When tetragonal Hf₂Pd₂GaBi (space group #115) is calculated with GGA-PBEsol, the modulus of rigidity (Hill average) is 53.80 GPa, the VRH Young's modulus is 142.1 GPa, the elastic constant C11 is 212.6 GPa, the elastic constant C12 is 79.21 GPa and the elastic constant C13 is 103.4 GPa.
We ran M06-HF on orthorhombic ordered SnS₀.₇₅Te₀.₂₅ (space group #38) (at the lattice parameters of Pb₄S₃Te) (remark: doubtful) and found that its calculated smallest valence-to-conduction band gap at the same k-point is 3.978 eV.
We ran MACE-MPA-0 (machine-learned potential) on layered LiNiO₂ (P = 4 GPa) and found that its volume per atom is 8.4 A^3/atom.
When CoGe (space group F-43m) is calculated with RPA@r2SCAN, the formation energy from the elements is 0.69 eV atom⁻¹.
We ran r²SCAN on TiCo2Al5 (space group P2/m) and found that its mean distance d_avg of the 12 nearest atoms from the Co site is 2.687 Å.
We ran r²SCAN on tetragonal Ir₄Ni₅ (space group #139) and found that its density is 15.42 g/cm^3, its avg. NN distance rNN is 2.512 Å, its lattice constant a is 9.302 Å, its length of lattice vector c is 2.643 Å and its mean distance d_avg of the 10 nearest atoms from the Ni site is 2.560 Å.
When tetragonal Zr₄CN (space group #119) is calculated with r²SCAN, the volume per atom is 16.9 A^3/atom.
We ran HSE06 on orthorhombic Ag₄In₃Sb (space group #65) (remark: doubtful) and found that its mean density of states in a window of roughly ±0.2 eV centred on EF is 0.359 states/eV per atom.
When tetragonal TaTiNb₄Ge₄ (space group #83) is calculated with MGGAC, the mean density of states in a window of roughly ±0.2 eV centred on EF is 0.500 states/eV per atom.
When monoclinic Pt₆Mn₅Fe (space group #12) is calculated with GGA-PBEsol (remark: doubtful), the density is 14.90 g/cm^3, the avg. NN distance rNN is 2.640 Å, the lattice constant a is 9.144 Å, the unit cell dimension b is 5.528 Å, the length of lattice vector c is 7.951 Å and the ∠(a, c) of the conventional cell is 123.6 deg.
When tetragonal MnZn (space group #123) (at the lattice parameters of MnAl) is calculated with PBEsol+DMFT, the largest long-lived d-shell local moment in the paramagnetic state is 3.069 Bohr magnetons and the largest instantaneous d-shell magnetic moment is 3.301 Bohr magnetons.
When SbOBr3 (space group C2/m) is calculated with HSE06+D3(BJ), the calculated smallest valence-to-conduction band gap at the same k-point is 1.594 eV.